Simulation summary

crystal  space group  system  theory  remark  result
Hf2CoSn  P21/m  (010) surface, 7.2 Å film  HSEsol+SOC  -  D(E) averaged from about 0.2 eV below to about 0.2 eV above E_F 0.447 states/eV per atom
Al₇Ag₂(11-20) slab  P-31m  5.1 Å film  r²SCAN  doubtful  D(E) averaged from about 0.2 eV below to about 0.2 eV above E_F 0.276 states/eV per atom
CuAu₃Hf₂(110) slab  P4mm  7.4 Å film  r²SCAN  -  D(E) averaged from about 0.2 eV below to about 0.2 eV above E_F 0.469 states/eV per atom
Mo3Cr  P4/mmm  (110) surface, 8.7 Å film  LDA  -  D(E) averaged from about 0.2 eV below to about 0.2 eV above E_F 1.019 states/eV per atom
Ag₆Pd₂Pt(100) slab  C2/m  4.2 Å film  r²SCAN  doubtful  D(E) averaged from about 0.2 eV below to about 0.2 eV above E_F 0.412 states/eV per atom
BiCs₂F₆(110) slab  Fm-3m  9.9 Å film  GGA-PBEsol  -  D(E) averaged from about 0.2 eV below to about 0.2 eV above E_F 0.531 states/eV per atom
Au₂Pd₂Ca₇(010) slab  Imm2  15.2 Å film  HSE06  -  D(E) averaged from about 0.2 eV below to about 0.2 eV above E_F 0.484 states/eV per atom
PtCo₂Mo  -  (100)-oriented film, about 7 Å thick, with Ni for the outermost Co  TM  -  D(E) averaged from about 0.2 eV below to about 0.2 eV above E_F 0.993 states/eV per atom; spin polarisation in the vicinity of the Fermi level -4.64 %; largest atomic spin magnetic moment 1.193 μ_B
Zn₆HfSc₂(10-10) slab  P6/mmm  6.4 Å film  HSE06  -  D(E) averaged from about 0.2 eV below to about 0.2 eV above E_F 0.692 states/eV per atom
ScNiAl2  -  (001) film, about 13 Å thick, with Zn for the outermost Al  HSE06  doubtful: the average over energy may be far from the value at the Fermi level itself, and can even change the other way  D(E) averaged from about 0.2 eV below to about 0.2 eV above E_F 0.459 states/eV per atom
GaMg₂Ge(010) slab  P2₁/m  4.0 Å film  GGA-PBEsol  -  D(E) averaged from about 0.2 eV below to about 0.2 eV above E_F 0.199 states/eV per atom
Ga₂AgPtSr(100) slab  P4/nmm  8.8 Å film  HSE12s  doubtful  D(E) averaged from about 0.2 eV below to about 0.2 eV above E_F 0.487 states/eV per atom
ZrNbCAs  P-3m1  -  HSE06  -  D(E) averaged from about 0.2 eV below to about 0.2 eV above E_F 0.170 states/eV per atom
NiCoGe₂  Pmn2₁  -  GGA-PBEsol  -  D(E) averaged from about 0.2 eV below to about 0.2 eV above E_F 0.369 states/eV per atom
InMgCa(001) slab  P4/nmm  16.4 Å film  mBEEF  doubtful  D(E) averaged from about 0.2 eV below to about 0.2 eV above E_F 0.559 states/eV per atom
PtMo₄Ta₅(101) slab  P4/mmm  12.6 Å film  optB88-vdW  doubtful: the cells may differ in a second way, such as a distortion that only some of them made, so their differences needn't come from the stated change  D(E) averaged from about 0.2 eV below to about 0.2 eV above E_F 0.749 states/eV per atom
Sn₂In₂Mg₅(001) slab  C2/m  12.4 Å film  SOGGA  -  D(E) averaged from about 0.2 eV below to about 0.2 eV above E_F 0.408 states/eV per atom
Y3CuAl5  -  (10-10) film, about 12 Å thick (on the ordered crystal's own axes)  GGA-PBEsol  -  D(E) averaged from about 0.2 eV below to about 0.2 eV above E_F 0.502 states/eV per atom
LaBa₂O₃  -  (001)-oriented film, about 12 Å thick (on the ordered crystal's own axes), with Sr for the outermost Ba  BLYP  -  D(E) averaged from about 0.2 eV below to about 0.2 eV above E_F 0.366 states/eV per atom
Al₆Cu₂CoRh(11-20) slab  P3m1  8.1 Å film  HSE03  doubtful  D(E) averaged from about 0.2 eV below to about 0.2 eV above E_F 0.379 states/eV per atom
Sn₃InAu₆(110) slab  Cmc2₁  13.9 Å film  optB88-vdW  -  D(E) averaged from about 0.2 eV below to about 0.2 eV above E_F 0.362 states/eV per atom
PtCoGe  P3m1  (11-20) surface, 8.1 Å film  LDA  -  D(E) averaged from about 0.2 eV below to about 0.2 eV above E_F 1.101 states/eV per atom; spin polarisation in the vicinity of the Fermi level -45.15 %; largest atomic spin magnetic moment 1.408 μ_B
CoRuLaB₂(100) slab  I-4m2  9.4 Å film  r²SCAN  -  D(E) averaged from about 0.2 eV below to about 0.2 eV above E_F 0.460 states/eV per atom
PdTiZr(100) slab  I4mm  7.9 Å film  optPBE-vdW  -  D(E) averaged from about 0.2 eV below to about 0.2 eV above E_F 1.101 states/eV per atom